V_O[0] (site 4 of 4) in triclinic MnAg₃P₂O₈ [P-1] (42 atoms per supercell) was studied in GGA-PBEsol, where its total spin moment per cell equals 12 μB and its largest on-site spin moment equals 3.383 μB. hexagonal IrV₃Zr₂ [P6₃/mmc] was studied in v2-sregTM, where its density of states N(E) averaged over approximately E_F ± 0.4 eV equals 1.022 states/eV per atom. Within r2SCAN meta-GGA, Mo substituting for Ge in Ge [P-3m1] (1 in 36) is found to have a substitution energy of 2.5 eV. Ti_W in hexagonal WO₃ [P6/mmm] (doped with 11.1% titanium) was studied in r2SCAN meta-GGA, where its cell parameter a equals 7.390 angstrom, its lattice parameter c equals 3.805 angstrom, its mean dopant-site bond length (CN = 6) equals 1.928 angstrom and its ΔV/V (per-atom volumes) equals 0.523 %. The (010) surface of V4Pd [Fmmm] (6.4 Å film) was studied in GGA-PBEsol, where its specific surface energy equals 2.5 J m⁻². Within r2SCAN+D3(BJ), the (010) surface of orthorhombic Ga₂Zn₆Mg [Immm] (thickness t = 3.7 Å) is found to have a density of states N(E) averaged over approximately E_F ± 0.2 eV of 0.383 states/eV per atom. orthorhombic Co₂ZrP₂ [Fmmm] was studied in GGA-PBEsol (remark: doubtful: it relaxed to a cell whose proportions differ from the given one's by over 8%), where its density of states N(E) averaged over approximately E_F ± 0.4 eV equals 0.559 states/eV per atom, its spin polarization near E_F equals -2.04 % and its largest on-site spin moment equals 0.483 μB. Mg_Zn (site 1 of 3) in rhombohedral Zn₃HgCd₃Te₇ [R3m] (substitution level 1/9) was studied in r2SCAN+rVV10 (remark: doubtful: it includes the strain energy of another functional's geometry), where its substitution energy equals -1.1 eV. orthorhombic AlCu₄Ti₃ [Pmm2] was studied in r2SCAN+rVV10, where its density of states N(E) averaged over approximately E_F ± 0.4 eV equals 0.626 states/eV per atom. Within GGA-PBEsol, the (100) surface of tetragonal AlCuNb [I4mm] (thickness t = 8.6 Å) is found to have a specific surface energy of 2.3 J m⁻². trigonal SiGeBi₂Te₆ [P31m] was studied in r2SCAN+D3(BJ), where its electron effective mass m* equals 0.21 m_e. tetragonal AgAuMn [I4mm] was studied in PBEsol+DMFT, where its largest lasting magnetic moment of any d shell in the paramagnetic regime equals 3.892 μB and its instantaneous d-shell moment (maximum over sites) equals 3.971 μB. The (010) surface of orthorhombic AlAg₄Au [Cmmm] (thickness t = 12.5 Å) was studied in WC, where its E_vac − E_F equals 4.3 eV. Within DFT-LDA, the (10-10) surface of β-TeO₃ (thickness t = 7.2 Å) is found to have an EA of 7.6 eV. Within HSE06 hybrid DFT, a neutral Ca-on-Rh antisite in Ca2Rh3P [R-3m] (24-atom cell) is found to have a density of states N(E) averaged over approximately E_F ± 0.4 eV of 0.328 states/eV per atom. Within DFT-LDA, the (110) surface of tetragonal Al₂InTi₃ [P4/mmm] (thickness t = 8.1 Å) (remark: doubtful: it includes the strain energy of another functional's geometry) is found to have a specific surface energy of 1.8 J m⁻². Within r2SCAN meta-GGA, Sr substituting for K in KNaC2 [Pnma] (1 in 8) is found to have a total spin moment per cell of 1 μB and a largest on-site spin moment of 0.113 μB. Within r2SCAN meta-GGA, hexagonal AuLaAs [P6₃/mmc] is found to have a density of states N(E) averaged over approximately E_F ± 0.2 eV of 0.776 states/eV per atom. Within SOGGA, the (010) surface of monoclinic ZnMnF₄ [P2₁/c] (thickness t = 9.6 Å) (remark: not the ground state; doubtful: it includes the strain energy of another functional's geometry) is found to have a specific surface energy of 0.5 J m⁻². Within r2SCAN meta-GGA, Cu substituting for Ru in Sc4Ru2PdGa [R-3m] (1 in 8) is found to have a cell parameter a of 4.592 angstrom, a lattice parameter c of 22.63 angstrom, a mean dopant-site bond length (CN = 8) of 2.835 angstrom and a ΔV/V (per-atom volumes) of 0.420 %. Within r2SCAN+SOC, Ca_Au in A15 AuNb₃ (substitution level 1/8) is found to have a density of states N(E) averaged over approximately E_F ± 0.4 eV of 1.098 states/eV per atom. Within HSE06 hybrid DFT, monoclinic Sn₃Ag₇ [C2/m] is found to have a density of states N(E) averaged over approximately E_F ± 0.4 eV of 0.274 states/eV per atom. Within PET-MAD-S 1.6 (machine-learned potential), the (11-20) surface of trigonal InCuPd₂ [P3m1] (thickness t = 4.4 Å) is found to have a specific surface energy of 1.1 J m⁻². Within r2SCAN+D3(BJ), the (11-20) surface of trigonal GaBaGeH [P3m1] (thickness t = 8.6 Å) is found to have a specific surface energy of 0.9 J m⁻². The (10-11) surface of rhombohedral Al₄Co₂Rh [R-3m] (thickness t = 10.4 Å) was studied in r2SCAN meta-GGA, where its specific surface energy equals 1.9 J m⁻². Within PET-MAD-S 1.6 (machine-learned potential), V_W[0] in tetragonal Mo₂WTiSi₈ [P4/mmm] (48-atom supercell, elemental reference states) is found to have a defect formation energy of 3.8 eV. Within r2SCAN+D3(BJ)-ATM, V_C[0] in tetragonal CuCsC₂ [P4₂/mmc] (32 atoms per supercell) (remark: doubtful: differences from other cells or methods may come from unequal k-meshes, smearings or other settings) is found to have a largest on-site spin moment of 1.073 μB. Within GGA-PBEsol, the (100) surface of tetragonal In₂MgSr₂ [P4/mbm] (thickness t = 15.8 Å) is found to have a theoretical bandgap energy of 0.0 eV. Within GGA-PBEsol, tetragonal Ga₂Ir₂La [P4/nmm] is found to have a density of states N(E) averaged over approximately E_F ± 0.2 eV of 0.471 states/eV per atom. Within r2SCAN+rVV10, Ti_Pt in trigonal Al₃Pt₂ [P-3m1] (substitution level 1/18) is found to have a substitution energy of 4.0 eV. Ag substituting for Ir (next to 4 Ir and 8 Ta) in Ta3WIr4 [Pmmm] (1 in 16) was studied in HSE06 hybrid DFT, where its density of states N(E) averaged over approximately E_F ± 0.4 eV equals 0.455 states/eV per atom. Bi_Sn in hexagonal SnNb₄C₂P [P-6m2] (substitution level 1/4) was studied in optB88-vdW, where its density of states N(E) averaged over approximately E_F ± 0.4 eV equals 0.442 states/eV per atom.